First-principles data

rhombohedral YOF [R-3m], As on O's site / r2SCAN / Bader charge of the As atom in charge state +7: 2.75 e / Bader charge of the As atom in charge state +5: 1.64 e / Bader charge of the As atom in charge state +3: 0.50 e / Bader charge of the As atom in charge state +1: -0.58 e / Bader charge of the As atom in charge state 0: -1.08 e / Bader charge of the As atom in charge state -1: -1.59 e